When Sc3AgIn2 intermetallic [P4/mmm, #123] is calculated with DFT-r2SCAN, the bulk modulus B0 is 77 GPa.
When FeIr2 [C2/m] is calculated with DFT-r2SCAN, the bulk modulus B0 is 281 GPa.
When Ti5CoPd4 [Pmm2] is calculated with DFT-r2SCAN, the bulk modulus B0 is 158 GPa.
We ran DFT-r2SCAN on calcium indium oxide (CaIn2O4) [Pnma, #62] and found that its bulk modulus B0 is 150 GPa.
We ran DFT-r2SCAN on YScIn intermetallic [P6_3/mmc, #194] and found that its bulk modulus B0 is 63 GPa.
When Bi4 Sb3 Te1 [Pm, #6] is calculated with r²SCAN+rVV10, the bulk modulus B0 is 40 GPa.
We ran r²SCAN+rVV10 on S2 Se3 Sn4 [C2/m, #12] and found that its bulk modulus B0 is 41 GPa.
When RhPt3Bi4 intermetallic [P2/m, #10] is calculated with DFT-r2SCAN, the bulk modulus B0 is 120 GPa.